Simulation summary

- Al2InPt8 (space group #12): r²SCAN unscreened plasma frequency 3.83 eV, root mean square (RMS) electron velocity on the Fermi surface 3.85 ×10⁵ m/s, ρλ 14.5 ×10⁻¹⁶ Ω m², lowest Drude plasma frequency 3.44 eV, largest principal plasma frequency 4.36 eV, ρλ along the most favorable axis 11.7 ×10⁻¹⁶ Ω m²
- MnAg2Zn4 (space group Cmmm): r²SCAN wavelength of the dip in reflectivity 520 nm, reflectance at the dip 63 %
- AgNi2Sc2 (space group #127): r²SCAN ΔE_f -0.4 eV atom⁻¹
- C4H5CdClN2O3 (space group #14): r2SCAN+rVV10 avg. Bader charge (Cd) 1.34 e, avg. Bader charge (C) 0.66 e, avg. Bader charge (O) -1.25 e, avg. Bader charge (N) -0.80 e, avg. Bader charge (H) 0.41 e, avg. Bader charge (Cl) -0.67 e
- NbPdCu2 (space group Pmmn): r²SCAN unscreened plasma frequency 3.85 eV, root mean square (RMS) electron velocity on the Fermi surface 3.83 ×10⁵ m/s, ρλ 13.4 ×10⁻¹⁶ Ω m², lowest Drude plasma frequency 2.76 eV, largest principal plasma frequency 4.91 eV, ρλ along the most favorable axis 8.61 ×10⁻¹⁶ Ω m²
- Ni5Ba2Si4 (space group #12): r²SCAN elastic constant C11 151 GPa, elastic constant C12 15.6 GPa, elastic constant C13 53.9 GPa, elastic constant C22 170 GPa, elastic constant C23 48.2 GPa, elastic constant C33 108 GPa
- TlPdLa (space group #189): r²SCAN D(E_F) 0.71 per eV per atom
- AgYBaS3 (space group #12): r2SCAN+rVV10 mean Ag Bader volume 21.1 Å^3, mean Ba Bader volume 25.6 Å^3, mean Y Bader volume 14.5 Å^3, mean S Bader volume 28.4 Å^3